First-principles data

- antipolar orthorhombic (Pbca) ZrO2 with Sc on 12.5% of the cation sites and Ta on 12.5% of the cation sites, stress-free, one quasi-random Zr24Sc4Ta4O64 cell: DFT (LDA) (remark: not checked against measurements) energy relative to the polar Pca21 phase -14.6 meV per formula unit
- α-Al₂O₃(0001) (hydroxylated, bridging OH: 15.3 nm⁻²), band of the bend of OH bonded to two Al (the 3rd highest in wavenumber of 3 such; one mode per cell) at the reacting site before the step O-H* + MoOCl4 → O-MoOCl3* + HCl, cell area 1.4 nm²: rev-vdW-DF2 (remark: not checked against measurements; less sure, as it couples to atoms that were held) infrared intensity (per cell, field normal to the surface) 1.7 km/mol
- (111) surface of iridium with 25% of its fcc hollows occupied by oxygen in a 2×2 superstructure, F atom (bonded to Mo, and to Ir of the surface; one of 2 alike) of intact adsorbed MoF6, 0.98 nm⁻² coverage: r2SCAN+rVV10 (remark: partly dissociated, with a bond stretched by over 18%; a bond of the surface opens) bond length F-Mo 2.22 Å, bond length F-Ir (to the surface) 2.03 Å, height above the adsorbate-free surface's top heavy atom 0.8 Å
- aqueous conversion of [Ga(C6H5O2)(H2O)4]²⁺ (octahedral, singlet, ligand bound by 1 phenolic O and 1 phenolic OH, protonated at coordinated phenolic O) to [Ga(C6H5O2)(H2O)5]²⁺ (octahedral, singlet, ligand bound by 1 phenolic O, protonated at phenolic O), balanced by liquid water; ligand, in any protonation state: catecholate: ωB97M-V/SMD//B3LYP-D4 with no outer waters (remark: not checked against measurements) standard Gibbs energy change at 25 °C 5.7 kJ/mol
- wurtzite AlN with Zn on 8.33% of the cation sites and Ti on 8.33% of the cation sites, (0001) film at -3% biaxial strain, one quasi-random Al40Zn4Ti4N48 cell: r2SCAN+rVV10 effective coordination number of Al 4.0, mean bond length of Al 1.862 Å, effective coordination number of Zn 4.0, mean bond length of Zn 1.992 Å, effective coordination number of Ti 4.0, mean bond length of Ti 1.899 Å
- rutile TiO₂ with 1 Ti replaced by Mg and 2 by Ta in a supercell of 16 formula units, clamped single-domain crystal at 0 K, lowest-energy atomic arrangement found, optimized at zero stress, space group Cm, referred to ideal rutile axes a ≤ b: r2SCAN+rVV10 with PBEsol's Born charges and ε∞ (remark: this method missed its lab check; the rutile cell can't hold a distortion that may lower it; functionals disagree on how polar it is; the cell is polar, so this may be a frozen ferroelectric's response; undoped rutile TiO2 comes out much too soft) permittivity between fields of ±1 MV/cm (along c) 247, polarization induced by 1 MV/cm (along c, in the stiffer sense) 16.90 μC/cm², energy density stored at 1 MV/cm (along c, in the stiffer sense) 6.99 J/cm³, polarization induced by 1 MV/cm (along c, in the softer sense) 26.58 μC/cm², energy density stored at 1 MV/cm (along c, in the softer sense) 9.46 J/cm³
- amorphous Si₃N₄ film surface with NH₂ and NH site densities of 4.3 and 4.3 nm⁻², respectively, reaction C3H7Cl2Si* + H* → C3H8 + Cl2Si* at a full inhibitor layer of trichloro(propyl)silane (bound by Si(nPr)Cl3 + H* → SiC3H7Cl2* + HCl; 2.6 per nm²), 1.16 nm² supercell: transition-state theory on HSE06-D3(BJ)//r2SCAN+rVV10 (remark: r2SCAN+rVV10 missed its lab check on layers' densities and losses; its edge-sharing tetrahedra may be unusually reactive; one patch of a glass that a learned potential made; the loss may only thin the layer; the slab has a lower form; with estimated vibrations) log10 of the net rate per site in s⁻¹, ignoring competing reactions (150 °C) -25.5, log10 of the net rate per site in s⁻¹, ignoring competing reactions (250 °C) -18.0, log10 of the net rate per site in s⁻¹, ignoring competing reactions (350 °C) -13.0, log10 of the net rate per site in s⁻¹, ignoring competing reactions (450 °C) -9.3
- model SiOCH: methylated a-SiO₂, 2.8 Si-CH₃ nm⁻², 1.4 OH nm⁻², reaction O-H* + MoO2Br2 → O-MoO2Br* + HBr, 1.45 nm² slab cell, gas phase at 10 Pa: transition-state theory on optB88-vdW//r2SCAN+rVV10 (remark: not checked against measurements; one patch of a glass that a learned potential made; the slab may have a lower form) Arrhenius activation energy of desorption of the gaseous product (250 °C) 0.29 eV, log10 of the rate constant of desorption of the gaseous product in s⁻¹ (250 °C) 11.9
- clean (110)-oriented tungsten surface, one impact of a neutral 15 eV Ar atom, incidence: normal, impact parameters: 0.87 Å (first-layer W) and 0.84 Å (W, 2.1 Å deep), slab temperature: 0 K, depth origin: topmost host atom, positive downward: r2SCAN molecular dynamics (remark: one trajectory, not a mean) kinetic energy of the projectile (at 1.3 fs) 15.02 eV, kinetic energy of the projectile (at 8.9 fs) 14.98 eV, kinetic energy of the projectile (at 16.6 fs) 14.77 eV, kinetic energy of the projectile (at 24.4 fs) 13.76 eV, kinetic energy of the projectile (at 32.9 fs) 7.66 eV, kinetic energy of the projectile (at 37 fs) 3.21 eV
- amorphous In-Ga-Zn oxide (In:Ga:Zn = 2:1:1), O atom (neighbours In at 2.05 Å (which has 5 O), In at 2.12 Å (5 O), In at 2.13 Å (6 O)), defect-free, quenched sample 6: r2SCAN ΔSCF (remark: not checked against measurements; a learned potential made the glass) core-level O 1s binding-energy shift (relative to its element's mean in the defect-free film) -0.28 eV
- gas-phase dissociation Hf(SiMe3)(OMe)3 → Hf(SiMe3)(OMe)2 + OCH3: PBE0-D3(BJ)//ωB97X-D3(BJ) (remark: not checked against measurements) bond dissociation energy at 0 K 5.30 eV
- polar orthorhombic (Pca21) ZrO2 with Lu on 3.12% of the cation sites and Ta on 3.12% of the cation sites, stress-free, one quasi-random Zr30LuTaO64 cell, uniform polarization reversal through the tetragonal structure: DFT (r2SCAN) (remark: not checked against measurements) switching barrier 39.5 meV per formula unit, energy of the reversed state relative to the start, with the dopants left in place -1.3 meV per formula unit, spontaneous polarization (half the charge switched along c) 51.5 μC/cm²
- gas-phase reaction [BMe2I]2 → 2 BMe2I: r2SCAN-D4//PBE0-D3(BJ) (remark: not checked against measurements) dissociation enthalpy at 298 K 6.2 kJ/mol
- ditantalum nitride in P3̄m1, W randomly substituted for Ta, 5% of Ta sites, equivalent to 3.0 per 100 total lattice sites: DFT (PBEsol) density of states at the Fermi level 0.39 states/(eV atom)
- V_O in TiN(111)/o-Hf₀.₅Zr₀.₅O₂/TiN(111) with 5.6 excess O/nm², 6.3×10¹³ defects/cm² in orthorhombic Hf₀.₅Zr₀.₅O₂, on sites bonded to 2 Hf and 1 Zr, 6.2 Å from the electrode's outermost atomic layer at interface 2: hybrid DFT (HSE06) (remark: one site in one model; includes a false magnetism of the electrode) charge state at the electrode's Fermi level 0.00 e, number of Bader electrons that the electrode gains from the defect 0.00, shortest distance across the vacancy, Zr-Hf 3.47 Å
- gas-phase reaction VI4 + NH3 → VI3(NH2) + HI: r2SCAN-D4//PBE0-D3(BJ) (remark: not checked against measurements) reaction enthalpy at 298 K 41.2 kJ/mol
- clean Si(111)-2×2 with adatoms, gain peak (mostly the Si-H stretch of SiH bonded to four Si) in the infrared difference spectrum (after less before, reacting groups only, field normal to the surface, 20 cm-1 line width) of the step SiH3CH3(g) → SiH2CH3* + H* (at an adatom and the nearest rest atom (bare Si and bare Si)), cell area 1.5 nm²: r2SCAN+rVV10 (remark: not checked against measurements; this method's intensities are noisy on Si and Ge, and weak ones by twofold or more; the product may have lower forms) infrared intensity gained (per cell, as that of one line of the same height) 51 km/mol
- Os grown pseudomorphically on Au(111), 3 ML: r2SCAN+rVV10 work function 5.15 eV, shortest distance from the first layer to substrate Au 2.83 Å, Bader charge per atom of the first layer 0.06 e, magnitude of the top layer's Hirshfeld spin moment per atom 0.00 μB, top layer's d-band centre relative to the Fermi level -1.55 eV
- dissociation of H from adsorbed AlH₃(N(CH₃)₃), leaving AlH₂(N(CH₃)₃)* with H* also adsorbed, at Mo(110): harmonic transition-state theory on optB88-vdW//rev-vdW-DF2 (remark: the same calculation in rev-vdW-DF2 missed its lab check on barriers; it probably has a faster way to split) log10 of the forward rate constant in s⁻¹ (200 °C) 12.3, log10 of the forward rate constant in s⁻¹ (300 °C) 12.4, log10 of the forward rate constant in s⁻¹ (400 °C) 12.5, log10 of the backward rate constant in s⁻¹ (300 °C, per site at unit coverages) 11.0, log10 of the reaction probability per collision from the gas (300 °C) 0.0
- isolated C⁰–Cs⁰ atom pair, ΔE = E_pair − ΣE_atom, lowest electronic state identified: scalar-relativistic PBE0 (remark: not checked against measurements) interaction energy (1 Å apart) 69.37 eV, interaction energy (1.1 Å apart) 44.35 eV, interaction energy (1.2 Å apart) 27.98 eV, interaction energy (1.3 Å apart) 17.47 eV, interaction energy (1.4 Å apart) 10.78 eV, interaction energy (1.5 Å apart) 6.519 eV
- C-type yttrium oxide, substitutional N on the O site, minimum-energy configuration at every charge state: hybrid DFT (HSE06) (remark: the supercell may bias an open shell's anisotropy; not checked against measurements) lowest principal value of the elastic dipole (positive if it expands the crystal) (charge 0) 0.9 eV, middle principal value of the elastic dipole (positive if it expands the crystal) (charge 0) 2.6 eV, highest principal value of the elastic dipole (positive if it expands the crystal) (charge 0) 4.8 eV
- unsupported 8-cation-layer (011) slab cleaved from ferroelectric o-HfO₂ (Pca21), polar axis [001], HF-covered surfaces (1 HF/37 Å² each): r2SCAN+rVV10 (remark: not checked against measurements; it may have no barrier to the lower form; only metastable) mean cation Bader charge in cation layer 7 (counted from the polarization's positive face) 2.65 e, mean cation Bader charge in cation layer 8 (counted from the polarization's positive face) 2.66 e
- indium gallium oxide (amorphous, 1 In per 2 Ga), O atom (neighbours Ga at 1.95 Å (which has 5 O), In at 2.10 Å (6 O), In at 2.11 Å (6 O); 3.62 Å from the defect) at an O vacancy (charge 0; the missing O was bonded to 2 In and 1 Ga; nearest metals Ga at 1.6 Å, In at 1.9 Å, In at 2.4 Å, Ga at 3.0 Å and Ga at 3.4 Å): LAK on r2SCAN geometries (remark: such values missed their lab check; a learned potential made the glass) quadrupole coupling C_Q of ¹⁷O 4.78 MHz, field-gradient asymmetry η 0.38
- SiFCH₃* → SiCH₃* + F* on the Si-terminated NbSi₂(101̄2) surface: rev-vdW-DF2 (remark: this method missed its lab check; the surface itself rearranges) activation barrier from the adsorbed reactant 0.30 eV
- the reaction Al(CH3)3Cl* + RuCl3* → Al(CH3)2Cl* + Ru(CH3)Cl3* on Ru(0001): harmonic transition-state theory on RPBE//rev-vdW-DF2 (remark: a bond is so stretched that an adsorbate may be little more than its pieces; the barrier may be far too high, as the path may not begin at the reactant's lowest pose; the path may not begin at the reactant's pose; only an estimate, as no saddle converged) log10 of the forward rate constant in s⁻¹ (200 °C, per site at unit coverages) -0.2, log10 of the forward rate constant in s⁻¹ (300 °C, per site at unit coverages) 2.3, log10 of the forward rate constant in s⁻¹ (400 °C, per site at unit coverages) 4.1
- amorphous MoO₃ slab model of molybdenum native oxide with 4.1 OH/nm² compared to an amorphous SiO₂ slab with 4.1 OH/nm², initial uptake of dichlorobis(cyclopentadienyl)hafnium with no inhibitor, precursor supplied at 10 Pa: transition-state theory on r2SCAN+rVV10 (no better than guessing on published processes) (remark: this method missed its lab check on sticking probabilities; first steps on ideal surfaces, not a film's selectivity; one patch of a glass that a learned potential made; the reference surface relaxed to a lower form; the slab has a lower form; this approach missed its lab check on selectivity; uptake on SiO2 may be too low; uptake on oxidised Mo is rough) log10 of the uptake rate on oxidised Mo over that on SiO2 (250 °C) 3.0, log10 of the uptake rate on oxidised Mo over that on SiO2 (350 °C) 3.6
- AbA CbC-stacked heterobilayer of Janus H-MoSTe (Te-Mo-S from bottom to top) on WSe₂, stacking notation starts at the bottom, capitals mark anions, common in-plane lattice imposed on the layers: HSE06 on r2SCAN+rVV10 geometries (remark: not checked against measurements) valence band maximum relative to the vacuum above (at Γ) -6.378 eV, share of the valence band maximum on layer 1 from the bottom 1 %, share of the valence band maximum on layer 2 from the bottom 99 %, conduction band minimum relative to the vacuum above (at K) -5.107 eV, share of the conduction band minimum on layer 1 from the bottom 100 %, share of the conduction band minimum on layer 2 from the bottom 0.00 %
- zinc-blende SiGe in F-43m, Se on Si's site, an ordered alloy, in its lowest form at each charge: DD-r2SCAN (remark: not checked against measurements) relaxation volume (charge 0) 9.3 Å³, slope of the formation energy with tensile biaxial strain in the (001) plane (charge 0) -65 meV/%, slope of the formation energy with tensile strain under uniaxial stress along [110] (charge 0) -31 meV/%
- indium zinc oxide (amorphous, 1 In per 3 Zn), O atom (bonded to 1 In and 3 Zn; 2.73 Å from the defect) (the higher in coupling of 2 such) at an O vacancy holding two H (charge 0; as two H on metals; the missing O was bonded to 2 In and 2 Zn; nearest metals Zn at 1.9 Å, Zn at 2.3 Å, In at 2.4 Å, In at 2.6 Å and Zn at 2.7 Å): DFT (r2SCAN) (remark: such values missed their lab check; a learned potential made the glass; includes a lasting rearrangement of the glass) quadrupole coupling C_Q of ¹⁷O 1.20 MHz, field-gradient asymmetry η 0.55
- gaseous BMe3(NH2Me): PBE0-D3(BJ) B-C distance (centre to ligand) 1.616 Å, B-N distance (centre to ligand) 1.669 Å, intrinsic atomic orbital charge on the central B 0.20 e, Bader charge on the central B 1.96 e
- Cl_S in free-standing monolayer Janus 2H-MoSSe: r2SCAN+rVV10 most stable charge with Fermi level in mid gap 1 e
- hydroxylated wurtzite ZnO(0001), OH_br density = 5.6 nm⁻² (br = bridging), reaction O-H* + Sn(NMe2)4 → O-Sn(NMe2)3* + HNMe2 (first ligand exchange), 1.08 nm² surface cell: transition-state theory on HSE06-D3(BJ)//r2SCAN+rVV10 (remark: r2SCAN+rVV10 missed its lab check on barriers; the polar slab has an unscreened field; the products lie above the transition state) log10 of the rate constant of crossing the barrier in s⁻¹ (from the adsorbed state, 100 °C) 10.8, log10 of the rate constant of crossing the barrier in s⁻¹ (from the adsorbed state, 200 °C) 11.3, log10 of the rate constant of crossing the barrier in s⁻¹ (from the adsorbed state, 300 °C) 11.6, log10 of the rate constant of crossing the barrier in s⁻¹ (from the adsorbed state, 400 °C) 11.8